Task: estimate the WC result for an atomically thin sheet of MoSSe (in-plane strain: +3%, biaxial).
Answer: electron affinity χ 4.4 eV

Q: What does PBEsol+SOC give for a sheet of SnSSe (+1.2% uniaxial strain along a shortest lattice vector) (remark: doubtful)?
A: The electron affinity χ is 5.5 eV.

Q: What does r²SCAN give for an atomically thin sheet of Sb2S3 (in-plane strain: +2.4%, biaxial)?
A: The electron affinity χ is 4.4 eV.

Q: What does GGA-PBE give for an atomically thin sheet of Bi2Sb2Te3Se3 (in-plane strain: -0.8%, biaxial)?
A: The electron affinity χ is 4.8 eV.

Task: estimate the GGA-PBEsol result for an atomically thin sheet of Sb2Te3 (in-plane strain: +1.5%, biaxial).
Answer: electron affinity χ 4.5 eV

Task: estimate the PBE+SOC result for a sheet of GeTe (-0.5% biaxial strain in its plane).
Answer: electron affinity χ 3.4 eV

Task: estimate the HSE06@PBE result for an atomically thin sheet of Ga2SeS (in-plane strain: -0.5%, biaxial) (remark: doubtful).
Answer: electron affinity χ 3.4 eV

Task: estimate the r²SCAN result for an atomically thin sheet of PbSe (remark: doubtful).
Answer: electron affinity χ 4.3 eV

Q: What does GGA-PBE give for an atomically thin sheet of CdMgCl4 (in-plane strain: +1.6%, biaxial)?
A: The electron affinity χ is 3.9 eV.

Task: estimate the HSE06@PBE result for an atomically thin sheet of Mo3WS8.
Answer: electron affinity χ 3.8 eV

Task: estimate the r²SCAN result for a sheet of BiSbS3 (on the lattice of BiSbSe3) (remark: doubtful).
Answer: electron affinity χ 5.6 eV

Task: estimate the BLYP result for an atomically thin sheet of SnS.
Answer: electron affinity χ 2.8 eV